First-principles data

Task: estimate the r2SCAN+rVV10 result for a sheet of SnGeBi4Te8 in C2/m (1 layer).
Answer: EA 4.21 eV

Q: What does DFT (PBEsol) give for the (11-20) facet of TlGaPAs in R3m (6.2 Å film)?
A: The EA is 4.66 eV.

Task: estimate the PBE+D3(BJ) result for a two-dimensional crystal of W2MoS5Te in Cm (2 layers) (remark: doubtful).
Answer: EA 4.60 eV

Task: estimate the RPBE result for the (110) facet of zircon-type ZrSiO4 (7.1 Å film).
Answer: EA 3.52 eV

Task: estimate the DFT (r2SCAN) result for the (100) surface of anhydrite (CaSO4) in Cmcm (7.0 Å film).
Answer: EA 1.34 eV

Task: estimate the DFT (PBE) result for the (010) facet of CuTe2Br in P21/c (9.6 Å film).
Answer: EA 5.19 eV

Task: estimate the PBE+D3 result for a two-dimensional crystal of AlGaCl6.
Answer: EA 3.84 eV

Q: What does DFT (LDA) give for a two-dimensional crystal of MoSeTe in R3m (2 layers) (remark: doubtful)?
A: The EA is 5.09 eV.

Q: What does vdW-DF2 give for the (110) facet of GeSiO4 in C2221 (15.2 Å film)?
A: The EA is 4.66 eV.

Task: estimate the HSE06@PBE result for a two-dimensional crystal of Ga2SeS in R3m (2 layers) (remark: doubtful).
Answer: EA 3.94 eV

Q: What does DFT (PBEsol) give for a two-dimensional crystal of ZrSe3?
A: The EA is 4.88 eV.

Task: estimate the r2SCAN+D3(BJ)-ATM result for the (11-20) surface of MgZn2O3 in P3m1 (8.2 Å film).
Answer: EA 3.60 eV